First-principles data

Formula  System  Method  Remark  Result
oxygen at the symmetric [-111] tilt boundary Σ7 (321) of fcc iridium  GB solute coverage = 1.21 atoms nm⁻²  PBEsol  the same calculation in r2SCAN missed its lab check  energy change on moving the solute from its most stable bulk Ir site to the most stable segregation site (negative if bound) -1.32 eV
S diffusion along the coincidence interface of Ir(111) with Al-terminated α-Al2O3(0001)  matched at 3:1 surface cells, rotated by 30°, Al2O3 strained by -1.1% and -1.1%  r2SCAN  this method missed its lab check; an idealized interface; the cell's two interfaces act on each other across the thin layer  energy of the segregated solute minus that at its most stable site in bulk Ir -1.46 eV
Th diffusion along the coherent interface of Ir(111) with Ru(0001)  domain matching at 1:1 surface unit cells, 0° twist, Ru carrying strains of 0.5% and 0.5%  RPBE  the same calculation in r2SCAN missed its lab check; an idealized interface  energy of the segregated solute minus that at its most stable site in bulk Ir 0.01 eV
N diffusion along the coincidence interface of Ir(111) with N-terminated wurtzite AlN(000-1)  lattices matched 4:3 by surface cells, in-plane rotation 30°, AlN lattice strained to fit by 1% and 1%  RPBE  the same calculation in r2SCAN missed its lab check; an idealized interface  energy of the segregated solute minus that at its most stable site in bulk Ir -1.62 eV
Mg diffusion along the coincidence-site-lattice interface between Ir(111) and O-terminated α-quartz SiO2(0001)  lattices matched 13:4 by surface cells, in-plane rotation 13.9°, SiO2 lattice strained to fit by -0.4% and -0.4%  PBEsol  the same calculation in r2SCAN missed its lab check; an idealized interface; may depend on the cell's width; metastable, as the host can rebuild around the defect; the defect probably lies lower away from the interface  energy of the segregated solute minus that at its most stable site in bulk Ir -2.93 eV